Computed values

At the PBEsol level, a (10-10)-oriented surface of AlSr$_6$Sb$_2$ [P-62m] (22.4 Å film) shows a density of states within about 0.2 eV of the Fermi level of 0.687 states/eV per atom.
At the r²SCAN+rVV10 level, Co$_3$Mo [Pmmn] shows a density of states within about 0.2 eV of the Fermi level of 0.644 states/eV per atom, a spin polarisation near the Fermi level of -10.57 % and a largest spin moment on one atom of 1.328 μB.
At the r2SCAN level, a (110)-oriented surface of Zn$_2$AuTi [F-43m] (11.0 Å film) shows a density of states within about 0.2 eV of the Fermi level of 0.425 states/eV per atom.
At the PBEsol level, a (001)-oriented surface of Cu$_4$Ni$_3$Hf$_2$ [C2/m] (6.0 Å film) shows a density of states within about 0.2 eV of the Fermi level of 0.770 states/eV per atom.
According to HSE06, a (100)-oriented surface of Al$_2$Ga$_2$Ca [P4/nmm] (6.4 Å film) has a density of states within about 0.2 eV of the Fermi level of 0.321 states/eV per atom.
At the vdW-DF-C09 level, a thin (110)-oriented layer of Zn$_4$ScLa$_5$ (about 8 Å thick, with Cd for the outermost Zn) shows a density of states within about 0.2 eV of the Fermi level of 1.142 states/eV per atom.
According to PBEsol, a (11-20)-oriented surface of InBaGe [P3m1] (4.6 Å film) has a density of states within about 0.2 eV of the Fermi level of 1.108 states/eV per atom.
According to r2SCAN, a (110)-oriented surface of Pt$_3$RuY$_4$ [P4/mmm] (4.8 Å film) has a density of states within about 0.2 eV of the Fermi level of 0.670 states/eV per atom.
At the LDA level, a (001)-oriented surface of NpAs [Fm-3m] (14.3 Å film) shows a density of states within about 0.2 eV of the Fermi level of 4.286 states/eV per atom, a spin polarisation near the Fermi level of 92.96 % and a largest spin moment on one atom of 3.631 μB.
According to LDA, the (110) surface of MoNi2Cu [P4/mmm] (5.5 Å film) (remark: doubtful) has a density of states within about 0.2 eV of the Fermi level of 0.720 states/eV per atom.
At the LDA level, AuRu$_2$Y$_3$ [P4/mmm] shows a density of states within about 0.2 eV of the Fermi level of 0.532 states/eV per atom.
At the HSE03 level, V$_3$Ti [P4/nmm] shows a density of states within about 0.2 eV of the Fermi level of 1.378 states/eV per atom.